DFT results

Crystal  Symmetry  Theory  DOS at the Fermi level [per eV per atom]
orthorhombic Ga4Ni2La  Pnma  r2SCAN  0.36
orthorhombic AlWZr  Imma  r2SCAN  0.75
tetragonal CuMnZr6  I4/mmm  r2SCAN  0.83
monoclinic Bi2Au3Sb2  C2/m  r2SCAN+rVV10  0.38
orthorhombic Al2Mg5Sr  Immm  r2SCAN  0.37
triclinic Cu7PdNi4  P-1  r2SCAN  0.69
hexagonal Ga3NiY3Ge2  P-62m  r2SCAN  0.44
cubic GaRhNiMn  F-43m  r2SCAN  0.27
monoclinic Ag2CuPd8  C2/m  r2SCAN  0.96
tetragonal Pt5Fe4V  P4/mmm  r2SCAN  0.62
LaPaS3  Pnma  r2SCAN  0.13
V4WMn  P2/m  r2SCAN  0.83
hexagonal BiPd3  P6_3/mmc  r2SCAN  0.68
monoclinic ZnAu11La  C2/m  r2SCAN  0.27
cubic Bi4InBa  F-43m  r2SCAN+rVV10  0.41
Ti2AgAu  P4mm  r2SCAN  0.50
tetragonal Al6MoHf  P4/mmm  r2SCAN  0.30
hexagonal Pd2AsTe  P-6m2  r2SCAN  0.51
BaLa2Te3  P-3m1  r2SCAN+rVV10  0.47
tetragonal La4Ge2Te  I-42d  r2SCAN  0.84
orthorhombic ZrCuCsTeS2  Cmcm  r2SCAN+rVV10  0.041
monoclinic Cu2Ni4Ca3  C2/m  r2SCAN  0.50
ScAsTe  P4/nmm  r2SCAN  0.32
orthorhombic Ag6MgCa  Pmm2  r2SCAN  0.31